Na2MoCl6 (P-31m)
functional: DFT (r2SCAN)
net magnetic moment: 0.22 μB/atom

VAu8 (I4/mmm), (001) slab, film thickness 8.0 Å
functional: DFT (r2SCAN)
remark: not the ground state
net magnetic moment: 0.37 μB/atom

Ta2Fe3Co, (10-10)-oriented film, thickness ≈ 12 Å, indices referred to the ordered cell
functional: hybrid DFT (HSE06)
remark: doubtful: the cells may be in different spin or electronic states, so their differences needn't come from the stated change
net magnetic moment: 1.41 μB/atom

HfTaV2S8 (P2/m), 2D form, 1-layer slab
functional: HSE06+D3(BJ)
net magnetic moment: 0.25 μB/atom

FeIr2Rh (I4/mmm)
functional: DFT (LDA)
net magnetic moment: 0.69 μB/atom

GdPtP, (11-20) film, about 10 Å thick, with Y for the outermost Gd
functional: PBEsol+U+D3(BJ)
net magnetic moment: 1.42 μB/atom

Mg2MnI4Br2 (C2/m)
functional: SCAN+rVV10
net magnetic moment: 0.56 μB/atom

NiBi2O6 (P4_2/mnm)
functional: DFT (PBEsol)
remark: doubtful
net magnetic moment: 0.14 μB/atom

Hf2CrIr (P4/mmm)
functional: WC
net magnetic moment: 0.24 μB/atom

ZrCrGe (P-62m), (10-10) slab, film thickness 11.7 Å
functional: DFT (r2SCAN)
net magnetic moment: 0.83 μB/atom

RhNi3Cu3 (Cm)
functional: DFT (PBEsol)
net magnetic moment: 0.32 μB/atom

Co2PtNi (I4/mmm), (100) slab, film thickness 7.2 Å
functional: DFT (r2SCAN)
net magnetic moment: 1.34 μB/atom

Co3Pt2NiSi3 (P3m1), (11-20) slab, film thickness 5.7 Å
functional: DFT (r2SCAN)
net magnetic moment: 0.31 μB/atom

TiVRhGa (F-43m), (110) slab, film thickness 8.6 Å
functional: r2SCAN+D3(BJ)-ATM
net magnetic moment: 0.75 μB/atom

Co3Ni8 (C2/m), (100) slab, film thickness 11.3 Å
functional: LDA (VWN)
net magnetic moment: 0.94 μB/atom

Fe4Ni5 (I4/mmm), (100) slab, film thickness 15.0 Å
functional: hybrid DFT (HSE06)
net magnetic moment: 1.83 μB/atom